DFT results

Mo atom dissolved interstitially in amorphous HfAl$_2$O$_5$, charge q = 0, average of all cells; r2SCAN (remark: a learned potential made the glass); Bader charge of Mo (at the start of migration) 0.81 e; net spin moment (at the start of migration) 1 μB; distance from Mo to its nearest atom (at the start of migration) 2.11 Å; strain energy of the glass (at the start of migration) 2.12 eV
Mo(110) with adsorbed MoO$_2$F; rev-vdW-DF2; shortest bond from adsorbate Mo to surface Mo 2.49 Å; shortest bond from adsorbate O to surface Mo 2.12 Å; Mo-F bond length within the adsorbate 1.90 Å; Mo-O bond length within the adsorbate 2.15 Å
orthorhombic Hf$_{0.5}$Zr$_{0.5}$O$_2$(100) film on an amorphous SiO$_2$ substrate, Zr atom (bonded to 7 O at 2.02 to 2.33 Å; 1.0 Å into the orthorhombic Hf0.5Zr0.5O2 from the interface) in a stack; r2SCAN ΔSCF on HSE06 geometries (remark: atoms' shifts narrowly missed their lab check; one small model of the interface; the alloy is an ordered stand-in); core-level Zr 3d binding-energy shift (relative to the mean line inside the orthorhombic Hf0.5Zr0.5O2) 0.02 eV
zinc-blende Si$_{0.5}$Ge$_{0.5}$ (space group F-43m, no. 216), Ta$_{\mathrm{i}}$, chemically ordered alloy, most stable configuration on the diffusion path; HSE06 (remark: not checked against measurements); lowest principal value of the elastic dipole (positive if it expands the crystal) (charge +1, Fermi level at the valence band top) 5.8 eV; middle principal value of the elastic dipole (positive if it expands the crystal) (charge +1, Fermi level at the valence band top) 6.1 eV; highest principal value of the elastic dipole (positive if it expands the crystal) (charge +1, Fermi level at the valence band top) 6.1 eV
amorphous SiO2, one CO2 molecule, at one cell's lowest site, centred 2.98 Å from the nearest atom of the undisturbed glass, closest contact O to O 2.85 Å; r2SCAN on r2SCAN+rVV10 geometries (remark: not checked against measurements; a learned potential made the glass); solution energy (from the free gas, negative if bound) -0.12 eV
substitutional defect Ga_Se in an unsupported 2H-MoSe$_2$ sheet one monolayer thick; rev-vdW-DF2 (remark: a lower bound, as the guest's own compounds aren't counted; not checked against measurements); formation energy when neutral (Mo-rich, with Ga from solid Ga) 2.17 eV; formation energy when neutral (Se-rich, with Ga from solid Ga) 3.09 eV
gaseous CuF(vtms), name: fluoro(vinyltrimethylsilane)copper; ωB97M-V without VV10//ωB97X-D3(BJ); dipole moment 5.87 D
gas-phase reaction Hf(iPr)4 → HfH(iPr)3 + propene; transition-state theory on ωB97M(2)//PBE0-D3(BJ) (remark: not checked against measurements; the saddle lies below the separated products); log10 of the high-pressure rate constant in s⁻¹ (200 °C) -0.1; log10 of the high-pressure rate constant in s⁻¹ (300 °C) 2.1; log10 of the high-pressure rate constant in s⁻¹ (400 °C) 3.7